Calculated properties

filled skutterudite ThFe$_4$P$_{12}$
functional: r²SCAN
bulk-to-shear modulus ratio: 1.14
longitudinal sound velocity: 7.99 km/s
transverse acoustic velocity: 5.08 km/s
mean sound velocity v$_m$: 5.59 km/s
characteristic Debye temperature Θ: 693 K
κ$_{min}$: 1.8 W m⁻¹ K⁻¹

YbPtAl in Pnma
functional: r²SCAN
remark: metallic, and in good metals electrons carry most of the heat
bulk-to-shear modulus ratio: 2.88
longitudinal sound velocity: 3.70 km/s
transverse acoustic velocity: 1.80 km/s
mean sound velocity v$_m$: 2.03 km/s
characteristic Debye temperature Θ: 225 K
κ$_{min}$: 0.56 W m⁻¹ K⁻¹

Li$_2$CuSn$_2$ intermetallic in I4$_1$/amd
functional: r²SCAN
remark: metallic, and in good metals electrons carry most of the heat
bulk-to-shear modulus ratio: 1.68
longitudinal sound velocity: 4.17 km/s
transverse acoustic velocity: 2.40 km/s
mean sound velocity v$_m$: 2.67 km/s
characteristic Debye temperature Θ: 299 K
κ$_{min}$: 0.71 W m⁻¹ K⁻¹

Co3GaC in Pm-3m
functional: r²SCAN
remark: metallic, and in good metals electrons carry most of the heat
bulk-to-shear modulus ratio: 2.01
longitudinal sound velocity: 6.65 km/s
transverse acoustic velocity: 3.64 km/s
mean sound velocity v$_m$: 4.06 km/s
characteristic Debye temperature Θ: 554 K
κ$_{min}$: 1.6 W m⁻¹ K⁻¹

α-Li₂ZnGeS₄
functional: r²SCAN
bulk-to-shear modulus ratio: 2.08
longitudinal sound velocity: 5.07 km/s
transverse acoustic velocity: 2.74 km/s
mean sound velocity v$_m$: 3.06 km/s
characteristic Debye temperature Θ: 336 K
κ$_{min}$: 0.80 W m⁻¹ K⁻¹

ScCu$_2$Zn intermetallic in Fm-3m
functional: r²SCAN
remark: metallic, and in good metals electrons carry most of the heat
bulk-to-shear modulus ratio: 3.34
longitudinal sound velocity: 4.79 km/s
transverse acoustic velocity: 2.22 km/s
mean sound velocity v$_m$: 2.50 km/s
characteristic Debye temperature Θ: 305 K
κ$_{min}$: 0.87 W m⁻¹ K⁻¹

calcium platinum aluminum silicide Ca$_2$Pt$_4$Al$_3$Si in P-4m2
functional: r²SCAN
remark: metallic, and in good metals electrons carry most of the heat
bulk-to-shear modulus ratio: 3.66
longitudinal sound velocity: 4.37 km/s
transverse acoustic velocity: 1.95 km/s
mean sound velocity v$_m$: 2.20 km/s
characteristic Debye temperature Θ: 249 K
κ$_{min}$: 0.67 W m⁻¹ K⁻¹

Na$_2$MoO$_2$F$_4$ in P2$_1$/c
functional: r²SCAN
bulk-to-shear modulus ratio: 1.94
longitudinal sound velocity: 3.73 km/s
transverse acoustic velocity: 2.06 km/s
mean sound velocity v$_m$: 2.29 km/s
characteristic Debye temperature Θ: 283 K
κ$_{min}$: 0.75 W m⁻¹ K⁻¹

Pd4InSb3 in Imm2
functional: r²SCAN
remark: metallic, and in good metals electrons carry most of the heat
bulk-to-shear modulus ratio: 3.56
longitudinal sound velocity: 4.16 km/s
transverse acoustic velocity: 1.88 km/s
mean sound velocity v$_m$: 2.12 km/s
characteristic Debye temperature Θ: 231 K
κ$_{min}$: 0.59 W m⁻¹ K⁻¹

calcium iron iridium phosphide CaFeIrP$_2$ in I-4m2
functional: r²SCAN
remark: metallic, and in good metals electrons carry most of the heat
bulk-to-shear modulus ratio: 1.53
longitudinal sound velocity: 4.60 km/s
transverse acoustic velocity: 2.71 km/s
mean sound velocity v$_m$: 3.01 km/s
characteristic Debye temperature Θ: 358 K
κ$_{min}$: 0.89 W m⁻¹ K⁻¹

Ni2Cu7Zn3 in I4/mmm
functional: r²SCAN
remark: metallic, and in good metals electrons carry most of the heat
bulk-to-shear modulus ratio: 2.87
longitudinal sound velocity: 5.09 km/s
transverse acoustic velocity: 2.48 km/s
mean sound velocity v$_m$: 2.79 km/s
characteristic Debye temperature Θ: 366 K
κ$_{min}$: 1.1 W m⁻¹ K⁻¹

LaRhPdAl$_2$ intermetallic in P4/nmm
functional: r²SCAN
remark: metallic, and in good metals electrons carry most of the heat
bulk-to-shear modulus ratio: 3.06
longitudinal sound velocity: 4.79 km/s
transverse acoustic velocity: 2.29 km/s
mean sound velocity v$_m$: 2.57 km/s
characteristic Debye temperature Θ: 286 K
κ$_{min}$: 0.73 W m⁻¹ K⁻¹

Zr3Ir2PdIn2Al in Amm2
functional: r²SCAN
remark: metallic, and in good metals electrons carry most of the heat
bulk-to-shear modulus ratio: 2.34
longitudinal sound velocity: 4.78 km/s
transverse acoustic velocity: 2.49 km/s
mean sound velocity v$_m$: 2.79 km/s
characteristic Debye temperature Θ: 314 K
κ$_{min}$: 0.78 W m⁻¹ K⁻¹

Y6SnS5 in C2/m
functional: r²SCAN
remark: metallic, and in good metals electrons carry most of the heat
bulk-to-shear modulus ratio: 1.68
longitudinal sound velocity: 5.61 km/s
transverse acoustic velocity: 3.23 km/s
mean sound velocity v$_m$: 3.59 km/s
characteristic Debye temperature Θ: 377 K
κ$_{min}$: 0.84 W m⁻¹ K⁻¹

ScPt$_5$ intermetallic in Cmmm
functional: r²SCAN
remark: metallic, and in good metals electrons carry most of the heat
bulk-to-shear modulus ratio: 2.73
longitudinal sound velocity: 4.36 km/s
transverse acoustic velocity: 2.16 km/s
mean sound velocity v$_m$: 2.43 km/s
characteristic Debye temperature Θ: 289 K
κ$_{min}$: 0.77 W m⁻¹ K⁻¹

CaAgAu$_4$ intermetallic in F-43m
functional: r²SCAN
remark: metallic, and in good metals electrons carry most of the heat
bulk-to-shear modulus ratio: 3.62
longitudinal sound velocity: 3.37 km/s
transverse acoustic velocity: 1.52 km/s
mean sound velocity v$_m$: 1.71 km/s
characteristic Debye temperature Θ: 188 K
κ$_{min}$: 0.49 W m⁻¹ K⁻¹

sodium trisilicate in P2$_1$/c
functional: r²SCAN
bulk-to-shear modulus ratio: 1.85
longitudinal sound velocity: 6.25 km/s
transverse acoustic velocity: 3.50 km/s
mean sound velocity v$_m$: 3.90 km/s
characteristic Debye temperature Θ: 488 K
κ$_{min}$: 1.3 W m⁻¹ K⁻¹

lanthanum niobium oxide La$_3$NbO$_7$ in Pnma
functional: r²SCAN
bulk-to-shear modulus ratio: 1.83
longitudinal sound velocity: 5.57 km/s
transverse acoustic velocity: 3.13 km/s
mean sound velocity v$_m$: 3.48 km/s
characteristic Debye temperature Θ: 419 K
κ$_{min}$: 1.1 W m⁻¹ K⁻¹

Ba$_2$GaSn$_6$ intermetallic in Fm-3m
functional: r²SCAN
remark: metallic, and in good metals electrons carry most of the heat
bulk-to-shear modulus ratio: 2.87
longitudinal sound velocity: 2.63 km/s
transverse acoustic velocity: 1.28 km/s
mean sound velocity v$_m$: 1.44 km/s
characteristic Debye temperature Θ: 136 K
κ$_{min}$: 0.29 W m⁻¹ K⁻¹

niobium chromium gallium carbide NbCrGaC in P-6m2
functional: r²SCAN
remark: metallic, and in good metals electrons carry most of the heat
bulk-to-shear modulus ratio: 1.94
longitudinal sound velocity: 6.37 km/s
transverse acoustic velocity: 3.52 km/s
mean sound velocity v$_m$: 3.92 km/s
characteristic Debye temperature Θ: 495 K
κ$_{min}$: 1.3 W m⁻¹ K⁻¹

cesium iron chromium sulfide Cs$_2$FeCrS$_4$ in Fddd
functional: r²SCAN+rVV10
bulk-to-shear modulus ratio: 2.55
longitudinal sound velocity: 2.97 km/s
transverse acoustic velocity: 1.51 km/s
mean sound velocity v$_m$: 1.69 km/s
characteristic Debye temperature Θ: 164 K
κ$_{min}$: 0.35 W m⁻¹ K⁻¹

barium copper sulfide Ba$_2$Cu$_2$S$_3$ in C2/m
functional: r²SCAN+rVV10
bulk-to-shear modulus ratio: 2.78
longitudinal sound velocity: 3.99 km/s
transverse acoustic velocity: 1.97 km/s
mean sound velocity v$_m$: 2.21 km/s
characteristic Debye temperature Θ: 224 K
κ$_{min}$: 0.51 W m⁻¹ K⁻¹

lanthanum gallium antimonide La$_2$GaSb$_4$ in P-4m2
functional: r²SCAN+rVV10
remark: metallic, and in good metals electrons carry most of the heat
bulk-to-shear modulus ratio: 1.91
longitudinal sound velocity: 3.83 km/s
transverse acoustic velocity: 2.13 km/s
mean sound velocity v$_m$: 2.37 km/s
characteristic Debye temperature Θ: 230 K
κ$_{min}$: 0.48 W m⁻¹ K⁻¹

calcium iridium indium carbide Ca$_2$IrInC in P4/mmm
functional: r²SCAN
remark: metallic, and in good metals electrons carry most of the heat
bulk-to-shear modulus ratio: 1.78
longitudinal sound velocity: 4.72 km/s
transverse acoustic velocity: 2.68 km/s
mean sound velocity v$_m$: 2.97 km/s
characteristic Debye temperature Θ: 324 K
κ$_{min}$: 0.75 W m⁻¹ K⁻¹